According to PBEsol on HSE06 geometries, W<sub>Ga</sub> in zincblende AsGa [F-43m] (charge +1, spin 1, about Td symmetry, nucleus: W with 4 As at 2.46 Å, part of the defect and with the most spin) (remark: transition-metal guests' couplings missed their lab check; the orbital term is left out, and may be large; the isotropic part lacks core polarization) has an axial ¹⁸³W hyperfine coupling b (A∥ = a + 2b) of 0.00 MHz.
According to DD-PBE0 on HSE06 geometries, the W<sub>Hf</sub>–V<sub>O</sub> complex in monoclinic HfO<sub>2</sub> [P2<sub>1</sub>/c] (charge -2, spin 1, on the O site with 3 Hf at a mean 2.08 Å, about C1 symmetry, nucleus: W with 4 O at 2.06 to 2.18 Å and 2 Hf at 2.75 to 2.77 Å, part of the defect and with the most spin) (remark: transition-metal guests' couplings missed their lab check; the ground state is unsure; the orbital term is left out, and may be large; the isotropic part lacks core polarization) has an axial ¹⁸³W hyperfine coupling b (A∥ = a + 2b) of 13.2 MHz.